Computed values

CoMn2VTa2 (Cmcm, no. 63) was studied in DFT-PBEsol, where its formation energy per atom equals -0.26 eV atom⁻¹.

YbLaSe2S (Cmc2_1, no. 36) was studied in SOGGA (remark: doubtful), where its orientationally averaged electronic relative permittivity ε_r,∞ equals 8.729 and its zero-frequency electronic refractive index (directional average) equals 2.954.

A neutral Co vacancy in HfCoAl5 (P4/mmm) (28-atom cell, from the pure elements) was studied in SCAN (remark: doubtful: it includes the strain energy of another functional's geometry), where its ΔE_f equals 2.24 eV.

A neutral Zr-on-Zn antisite in Zr5Zn2Sn (Fmmm) (32-atom cell, from the pure elements) was studied in PET-OMat-S (machine-learned potential), where its ΔE_f equals 0.65 eV.

the Ru3W(100) surface (I4/mmm, no. 139) (3.8 Å film) was studied in DFT-r2SCAN, where its work function equals 4.53 eV.

Within DFT-HSE06, Pb2NiPtO6 (R3, no. 146) (remark: not the ground state) is found to have an electronic DOS in a window of about ±0.4 eV centered on the Fermi energy of 0.068 states/eV per atom, a spin polarization near the Fermi level of -5.34 % and a maximum site-projected spin moment of 1.734 μB.

Ir substituting for Hg in cinnabar (HgS) (P3221) (1 in 12) was studied in rVV10, where its total spin moment per cell equals 1 μB and its maximum site-projected spin moment equals 0.416 μB.

Within MACE-MPA-0 (machine-learned potential), a neutral oxygen interstitial defect in AgPd14Sc (P4/mmm, no. 123) (32-atom cell, from the pure elements) is found to have a ΔE_f of 0.12 eV.